DFT results

rhombohedral Sn6Ge7Te10S3 (R3), temperature: 300, bands: hse06, carriers: holes, doping: 19; perturbation theory (r2SCAN); electronic permittivity, as AMSET was given it: 29.5
trigonal MgGe4S2 (P-3m1); HSE06, with r2SCAN's spin-orbit correction; calculated band gap in the photodiode: 1.08 eV
rhombohedral LuHfHO3 (R3m); r²SCAN; density: 10.08 g/cm³; energy above competing phases: 62 meV/atom; cohesive energy: 6.67 eV/atom
rhombohedral YRh(BO3)2 (R32); r2SCAN, Reuss's bound at 300 K; Reuss bulk modulus at 300 K by r2SCAN: 169.3 GPa